Ca$_{27}$HgC$_{27}$Se$_{8}$ (space group P$\bar{6}$m2, hexagonal) was studied in B3LYP, where its magnetic moment equals 0.0 Bohr magnetons per atom.

Th$_{3}$Pt$_{3}$Sb$_{4}$ (space group I$\bar{4}$3d, cubic) was studied in r²SCAN, where its average volume per atom equals 24 Å^3/atom.

Within HSE06 (on a learned potential's structures, which DFT didn't relax again where its forces were small, with any size correction from that potential's own relaxations, and in HSE06's lattice), Ca$_{2}$V$_{3}$O$_{8}$ (space group C2/m, monoclinic) is found to have a 3D migration barrier of interstitial H (HSE06) of 0.88 eV.

The (40-3) surface of Tl3CdCl5 (space group C2/m) was studied in r²SCAN+rVV10, where its E$_{surf}$ equals 0.2 J/m^2.

Within r²SCAN, a neutral missing O atom (V$_{O}$) in ZrAs$_{2}$O$_{7}$ (space group P2$_{1}$, monoclinic) is found to have a vacancy-induced change in total magnetic moment of 0.00 μ_B.

Within r²SCAN+rVV10, Ba$_{2}$H$_{2}$Te (space group I4/mmm, tetragonal) is found to have a bulk modulus B of 34 GPa.

Within HSE, Sr$_{5}$PbGaN$_{3}$ (space group Pnma, orthorhombic) is found to have a calculated E$_{g}$ (direct) of 0.11 eV and a calculated E$_{g}$ (with SOC) of 0.00 eV.

Within r²SCAN+rVV10, MgIn$_{9}$ (space group R$\bar{3}$m, rhombohedral) is found to have a mean surface energy of the equilibrium morphology of 0.53 J/m^2, a proportion of the equilibrium particle surface occupied by the dominant facet type of 40 %, a Wulff shape flatness of 1, a degree of elongation of the equilibrium particle shape of 1, an ECS sphericity of 0.93 and a nanoparticle formation energy (size 5 nm) of 0.091 eV atom⁻¹.

A neutral Cd vacancy in La23Pt7Cd4 (space group P63mc) (Cd-rich) was studied in r²SCAN, where its formation enthalpy equals 1.9 eV.

Rb$_{3}$Sc$_{8}$S$_{12}$ (space group C2/m, monoclinic) was studied in r²SCAN, where its calculated bandgap equals 0.0 eV.

The (101) surface of LiGdSi$_{2}$N$_{4}$ (space group Pc, monoclinic) was studied in r²SCAN, where its E$_{surf}$ equals 1.9 J/m^2.

Within r²SCAN+rVV10, NaHgAs$_{7}$O$_{18}$ (space group R3m, rhombohedral) is found to have a formation energy of -1.3 eV atom⁻¹.